Computed values

We ran DD-PBE0 on HSE06 geometries on a Ga vacancy adjacent to an As antisite on the Ga site (V_Ga–As_Ga) in zinc-blende gallium arsenide (charge 0, spin 1/2, about C1 symmetry, nucleus: As with 3 Ga at 2.41 to 2.45 Å, 3.67 Å from the atom with the most spin) (remark: probably depends on the cell's size) and found that its quadrupole coupling eQVzz/h of ⁷⁵As is -44.8 MHz and its net spin on the atom (in its Voronoi cell) is 0.056 electrons.